{"compound": "the first intermediate in the aqueous cleavage of the Si-N bond of Si(SiH3)3-NHSiH3 (a cluster model of silicon-rich nitride) by F⁻", "system": "3 further explicit waters, etchant at 1 mol/L, associative path; at this point: adduct", "method": "B3LYP-D4/C-PCM", "length of the Si–N bond to the leaving group [angstrom]": 1.773, "new Si–F bond length [angstrom]": 1.894, "entering group–reaction centre–leaving group bond angle [deg]": 85}
{"compound": "the aqueous cleavage of the Si-Si bond of SiH2-SiH2 in the ring SiH2(SiH2)4 (a cluster model of amorphous silicon) by HF", "system": "3 further explicit waters, etchant at 1 mol/L, direct path with no adduct", "method": "DLPNO-CCSD(T)/CBS//B3LYP-D4 plus ωB97M-V/SMD solvation", "remark": "this method missed its lab check", "ΔG‡ at 25 °C (maximum rise in G from the reactants or any prior minimum) [kJ/mol]": 120.0, "log10(k_Eyring/s⁻¹) per bond at 25 °C with 1 mol/L etchant": -8.2}
{"compound": "P atom inserted into amorphous Ru50Zr50", "system": "relaxed from the largest voids, site-averaged", "method": "DFT-r2SCAN", "remark": "a learned potential made the glass", "Bader charge of P at the transition state of the easiest hop [e]": -1.23, "V_Bader(P) at the lowest-barrier saddle point [Å^3]": 19.2, "on-site magnetic moment of phosphorus at the saddle point of the lowest-activation-energy hop [μB]": 0, "dNN(P) at the saddle point of the lowest-barrier hop [angstrom]": 2.29}
{"compound": "cubic VN", "space_group": "Fm-3m, no. 225", "system": "tensile loading in the [100] direction, uniaxial stress state", "method": "DFT-r2SCAN", "remark": "in r2SCAN the structure is unstable, or nearly so, even before it's strained; run without spin, though a magnetic state lies lower at the highest stress", "stored elastic energy at 1% elongation [meV per atom]": 1.5, "stored elastic energy at 2.5% elongation [meV per atom]": 8.8, "stored elastic energy at 5% elongation [meV per atom]": 31.5, "stored elastic energy at 7.5% elongation [meV per atom]": 63.8, "stored elastic energy at 10% elongation [meV per atom]": 101.9, "stored elastic energy at 12.5% elongation [meV per atom]": 143.2}